Calculated properties

* Si, Bi_Si-F_i complex: HSE06 hybrid DFT (remark: shallow levels aren't counted) maximum stable defect charge q 2 e, lower limit of the stable charge-state range 0 e
* β-Ga2O3 (C2/m), F_O-N_O complex: HSE06 hybrid DFT (remark: F_O–N_O(+4) may not be converged; shallow levels aren't counted) maximum stable defect charge q 4 e
* rutile O2Sn (P4_2/mnm), Ga_Sn-Zn_Sn complex: HSE06 hybrid DFT (remark: the host may rearrange around Ga_Sn–Zn_Sn(0); shallow levels aren't counted) maximum stable defect charge q 0 e
* monoclinic HfO2, Mg_Hf-Cu_i complex: HSE06 hybrid DFT (remark: shallow levels aren't counted) maximum stable defect charge q 2 e, lower limit of the stable charge-state range -3 e
* monoclinic O2Zr (P2_1/c), N_O-H_i complex: HSE06 hybrid DFT (remark: N_O–H_i(+6) may not be converged; shallow levels aren't counted) maximum stable defect charge q 6 e
* AsGa, Ga_As-Ga_As complex: HSE06 hybrid DFT (remark: shallow levels aren't counted) maximum stable defect charge q 2 e, lower limit of the stable charge-state range -2 e
* alpha-Al2O3, C_Al-Ti_Al complex: HSE06 hybrid DFT (remark: shallow levels aren't counted) maximum stable defect charge q 2 e
* 4H-SiC (P63mc), interstitial C next to interstitial N: HSE06 hybrid DFT (remark: shallow levels aren't counted) maximum stable defect charge q 1 e, lower limit of the stable charge-state range -1 e
* hafnon (HfO4Si), N_O: HSE06 hybrid DFT (remark: N_O(+5) may not be converged; the host may rearrange around N_O(+5); shallow levels aren't counted) maximum stable defect charge q 5 e
* cubic Y2O3 (Ia-3), N on O's site next to Si on Y's site: HSE06 hybrid DFT (remark: N_O–Si_Y(+5) has rearranged away from the named sites; N_O–Si_Y(+5) may not be converged; shallow levels aren't counted) maximum stable defect charge q 5 e
* monoclinic ordered Hf0.5Zr0.5O2 (Pc), La_Zr-Sr_Hf complex, ordered alloy: HSE06 hybrid DFT (remark: the host may rearrange around La_Zr–Sr_Hf(+2); shallow levels aren't counted) maximum stable defect charge q 2 e
* GaN, Fe_Ga-Li_Ga complex: HSE06 hybrid DFT (remark: shallow levels aren't counted) maximum stable defect charge q 1 e, lower limit of the stable charge-state range -2 e
* orthorhombic N2OSi2 (Cmc2_1), P_Si-H_i complex: HSE06 hybrid DFT (remark: P_Si–H_i(+2) is lower with its parts further apart; shallow levels aren't counted) maximum stable defect charge q 2 e
* TeZn, Cl_Te-P_Te complex: HSE06 hybrid DFT (remark: shallow levels aren't counted) maximum stable defect charge q 0 e
* cubic O3Sc2 (Ia-3), V_Sc-H_i complex: HSE06 hybrid DFT (remark: the host may rearrange around v_Sc–H_i(+2); shallow levels aren't counted) maximum stable defect charge q 2 e
* AlN, Fe_Al: HSE06 hybrid DFT (remark: shallow levels aren't counted) maximum stable defect charge q 1 e, lower limit of the stable charge-state range -1 e